Calculated properties

LDA run on NiRuLaP2 [I-4m2, no. 119] finished: ΔHf = -1.02 eV atom⁻¹
r2SCAN+rVV10 run on ordered Hg0.25Zn0.75S0.25Te0.75 [R3m, no. 160] finished: ΔHf = -0.47 eV atom⁻¹
PET-OMAD-S+D3(BJ) (machine-learned potential) run on Cd2HgIn3Sb3S3 [Cm] finished: ΔHf = -0.22 eV atom⁻¹
HSE06 run on GaZn2CuS4 [I-4, no. 82] finished: ΔHf = -0.85 eV atom⁻¹